DFT results

Formula; Symmetry; lab value; Functional; Incompressibility [GPa]
Zn2Ga3AlO8; R-3m; -; MACE-MPA-0 (machine-learned potential); 170
PtIr3Sn4; R3; -; PET-OMat-S (machine-learned potential); 141
PbSb2O6; R3; -; r²SCAN+rVV10; 59
ordered Zn0.25Cd0.75Se; P-43m; -; PBEsol+D3(BJ); 61
TaTiW2; Pmmm; -; PET-MAD-S 1.6 (machine-learned potential); 186
body-centered cubic Ti; -; bulk modulus = 89.6 GPa (β, adiabatic, just above the α-β transformation temperature); DFT-r2SCAN; 102
ScLaAl2O6; P-3m1; -; MACE-MPA-0 (machine-learned potential); 154
Pb2TiSnO6; Fm-3m; -; DFT-PBE; 159